First-principles data

| compound | symmetry | system | functional | remark | result |
|---|---|---|---|---|---|
| pristine Pt(111) surface | - | reaction AlMe3 → AlMe2* + Me* (dissociative adsorption), 1.07 nm² cell | r2SCAN+rVV10 | its electronic state is in doubt; other bonds change too | zero-point vibrational energy (ZPVE) correction to the reaction energy of the product relative to the separated reactants 0.11 eV |
| clean (100) surface of silicon with buckled dimers in a p(2×2) arrangement | - | one impact of a neutral 25 eV Ar atom, incident at 55° from the normal, on a line that passes 0.80 Å from Si at the top and 1.31 Å from Si 1.4 Å below the top, slab at 0 K, at the moment of the greatest force on the projectile | r2SCAN+rVV10 on r2SCAN geometries | not checked against measurements; one trajectory, not a mean | potential energy relative to the slab at rest and the projectile at infinity 6.86 eV |
| a-In-Ga-O (cation ratio In:Ga = 3:1) | - | O atom (neighbours In at 2.06 Å (which has 5 O), In at 2.14 Å (5 O), In at 2.36 Å (6 O), In at 2.42 Å (6 O); 3.62 Å from the defect) at an O vacancy (charge +2; the missing O was bonded to 4 In; nearest metals In at 2.1 Å, In at 2.2 Å, In at 2.4 Å, In at 2.6 Å and In at 3.5 Å), 1 eV broadening, energy scale calibrated to ZnO's measured peak | r2SCAN with half a core hole | not checked against measurements; a learned potential made the glass; the structure isn't a minimum in HSE06 | O K-edge XAS peak cross-section (1st of 4 peaks) 1.38 Mb; cross section at the 2nd of 4 maxima in the O K-edge NEXAFS 0.85 Mb; oxygen K-edge X-ray absorption cross section at peak 3 of 4 0.78 Mb; σ_peak (O K-edge, peak 4 of 4) 0.44 Mb |
| LaF3(0001) | - | ligand transfer F* + SiHCl(CH3)2 → H* + SiFCl(CH3)2, which hands H to a top La atom (originally bonded to 9 F), 1.33 nm² cell | HSE06-D3(BJ)//r2SCAN+rVV10 | not checked against measurements; a ligand lies under the surface in that form | energy of the separated products relative to the separated reactants, in the most stable surface configuration found 0.73 eV |
| monoclinic hafnia | - | C(O)–Lu(Hf) center, charge +2, spin 1/2, on the O site with 3 Hf at a mean 2.08 Å, about C1 symmetry, nucleus: Hf with 7 O at 2.08 to 2.20 Å, 2.91 Å from the atom with the most spin | r2SCAN on HSE06 geometries | - | spin-up minus spin-down electron count in the atom's Voronoi cell 0.011 electrons |
| bare Ru(0001) | - | band of the C-C stretch of CH bonded to two C and Co (mixed with the bend of CH bonded to two C and Co; the higher in wavenumber of 2 such; 2 modes per cell) at the reacting site after the step CoCp(CO)2 → Co(C5H5)(CO)* + CO*, 1.0 nm² cell | r2SCAN+rVV10 | not checked against measurements; the product may have lower forms | IR intensity per cell from the dynamic dipole normal to the surface 0.1 km/mol |
| m-ZrO2 (-111) slab in vacuum (P21/c, 6 cation layers) | - | with 2 H2O taken up on each face, doped with 2 Al for Zr and 1 O vacancy per 44 Å² cell, dopants in the second cation layer | r2SCAN+rVV10 | not checked against measurements; sensitive to the arrangement of H; the k-mesh can miss a band edge | ionization energy of the surface near the dopants 6.15 eV; ionisation energy of the far face 6.47 eV; electron affinity χ on the dopant side 1.99 eV; χ (surface far from the dopants) 2.32 eV; calculated band gap E_g (counting any surface states) 4.2 eV |
| reaction ZrBr4(g) + 13/6 [AlCl3]2(g) + 13/2 H2(g) → ZrAl3(s) + 4/3 AlBr3(g) + 13 HCl(g) | - | - | RPBE//rev-vdW-DF2 | this method missed its lab check, putting depositions too far uphill | reaction energy (electronic) 14.24 eV; Gibbs free energy change at 200 °C for gaseous reactants and products each at 1 bar 10.89 eV; Gibbs free energy change at 300 °C for gaseous reactants and products each at 1 bar 10.20 eV; Gibbs free energy change at 400 °C for gaseous reactants and products each at 1 bar 9.53 eV |
| the aqueous cleavage of the In-O bond of [In(OH)3-OSi(OH)3]⁻ (a cluster model of a silicate of In) by H3PO4 | - | 3 further explicit waters, etchant at 1 mol/L, a path on which the metal first binds the new group | ωB97M-V/SMD//B3LYP-D4 | this method missed its lab check; the change with temperature is unreliable; a structure keeps a stray imaginary mode; the metal has fewer neighbors than in many solids, so may react far more easily than its film; the metal may hold too few waters; ωB97M-V's barriers on metals are below measured ones; forms with a further bridge, which can be much lower, were left out | Gibbs free energy of activation ΔG‡ at 80 °C for the greatest climb from the reactants or any previously reached minimum 41.7 kJ/mol; Gibbs free energy of activation ΔG‡ at 160 °C for the greatest climb from the reactants or any previously reached minimum 43.4 kJ/mol |
| gaseous GeF(hmds)⁺ | - | doublet, cation of: (bis(trimethylsilyl)amido)fluorogermanium | ωB97X-D3(BJ) | - | q_Hirshfeld(Ge) 0.56 e; q_Hirshfeld(F) -0.21 e; Hirshfeld group charge of the hmds ligand 0.64 e; unpaired spin population on germanium from Hirshfeld analysis 0.04; unpaired spin population on fluorine from Hirshfeld analysis 0.03; Hirshfeld spin population on the bis(trimethylsilyl)amido ligand 0.94 |
| amorphous SiOCN with 11% H (modelled as Si40O40N18C10H14) | - | reaction Si-C + CH3OH → Si-OCH3 + H-C of one molecule with one Si-C bond, at one 1.84 Å bond picked as typical, with the attacked Si bonded to 1 O and 3 C, and the leaving C to 2 H and 2 Si at angles of 105°, 109° and 114° to the bond | rev-vdW-DF2 on r2SCAN+rVV10 geometries | the same calculation in r2SCAN+rVV10 missed its lab check on reaction energies; the glass is a bond-switching model | overall reaction energy from the free gas molecule and guest-free glass to the product (negative if downhill) 0.73 eV |
| amorphous InGaZnO4 with 6.9 OH per nm² | - | band of the O-H stretch of weakly hydrogen-bonded OH bonded to Ga and In (one mode per cell) at the reacting site before the step O-Si(SiCl3)Cl2* + H2O → O-Si(SiCl3)Cl(OH)* + HCl (earlier: Si2Cl6 binds at O-H and loses Cl as HCl; SiCl3 = trichlorosilyl), 1.2 nm² cell | r2SCAN+rVV10 | such values missed their lab check in r2SCAN+rVV10; one small patch, and a learned potential made the glass; rough for a hydrogen-bonded group | anharmonic frequency (Morse estimate) 3515 1/cm |
| hydroxylated α-Al2O3 substrate, (0001) face, bridging OH site density 15.3 nm⁻² | - | reaction O-H* + (O)2SiHCl* → (O)3SiH* + HCl (later ligand exchange; following O-H* + SiHCl3 → O-SiHCl2* + HCl and then O-H* + O-SiHCl2* → (O)2SiHCl* + HCl; the grafted Si is bonded to two O of the surface), 1.37 nm² cell | r2SCAN+rVV10 | - | length of the newly formed Si-O bond in the product 1.64 Å |
| wurtzite zinc(II) oxide | P63mc, no. 186 | Cu(Zn)–Mg(Zn) center, charge +1, spin 1, about C1 symmetry, nucleus: Cu with 4 O at 1.89 to 1.90 Å, part of the defect and with the most spin | DD-PBE0 on HSE06 geometries | transition-metal guests' couplings missed their lab check; much of the isotropic part may be the PAW potential's error; the orbital term is left out, and may be large | A_iso(⁶³Cu) -274 MHz |
| SiO2 on fully strained Si0.75Ge0.25(110) (a_∥ = a_Si) | - | Si dangling bond (backed by three Si, a centre of the Pb family) near the interface, 0.7 Å into the Si0.75Ge0.25 from interface 2, total charge 0, reaction: Si-H + H′2 → Si-H′ + HH′ | r2SCAN+rVV10 + transition-state theory with a kT/h prefactor | one path at one site in one model; the same calculation in HSE06 missed its lab check | log10(k_forward [s⁻¹]), ZPE included, at 125 °C -16.7; log10(k_forward [s⁻¹]), ZPE included, at 400 °C -4.3; log10 of the backward rate constant in s⁻¹, including ZPE correction, at 125 °C -16.6; log10 of the backward rate constant in s⁻¹, including ZPE correction, at 400 °C -4.3 |
| InP (indium(III) phosphide) | F-43m, no. 216 | ordered Bi-for-P substitution (1 per 8 P sites), neutral In8P7Bi cell of symmetry F-43m, in shear on (111) along [11-2], other stresses relaxed | r²SCAN | - | strain normal to the shear plane at 1.4% shear strain 0.0 %; strain normal to the shear plane at 3.5% shear strain 0.0 %; strain normal to the shear plane at 7% shear strain 0.0 %; strain normal to the shear plane at 10.5% shear strain 0.0 %; strain normal to the shear plane at 14% shear strain 0.0 %; strain normal to the shear plane at 17.5% shear strain -0.1 % |